- Si vacancy (V_Si) near the interface of a coherent Si0.75Ge0.25 film on Si(001), 2.0 Å from interface 1 into the Si, bonded to 4 Si atoms: DFT (r2SCAN) (remark: one site in one model; a nearby site is lower; a lower state of another sort isn't counted; the same calculation in HSE06 missed its lab check) trap energy E_T − E_V for the 0/-1 transition, with respect to the Si0.75Ge0.25 valence band 0.26 eV, trap energy E_T − E_V for the -1/-2 transition, with respect to the Si0.75Ge0.25 valence band 0.39 eV
- Ge dangling bond backed by two Si and one Ge near the interface of SiO2 on relaxed Si0.75Ge0.25(001), distance from interface 1 into the Si0.75Ge0.25: 0.9 Å: TASK (remark: one site in one model; the same calculation in HSE06 failed its lab check on Si and SiC) trap energy E_T − E_V for the 0/-1 transition, with respect to the Si0.75Ge0.25 valence band 0.33 eV
- Si dangling bond (backed by one Ge, one O and one Si) with Sb in place of the Si near the interface of HfO2/SiO2 on Si0.75Ge0.25(001) strained to Si, interface 1 (upper (001) face of Si0.75Ge0.25 under SiO2), 0.6 Å into Si0.75Ge0.25: DFT (r2SCAN) (remark: one site in one model; one charge is only metastable; the same calculation in HSE06 missed its lab check) trap energy E_T − E_V for the 0/-1 transition, with respect to the Si0.75Ge0.25 valence band 1.00 eV, trap energy E_T − E_V for the 0/-2 transition, with respect to the Si0.75Ge0.25 valence band 0.94 eV, trap energy E_T − E_V for the -1/-2 transition, with respect to the Si0.75Ge0.25 valence band 0.89 eV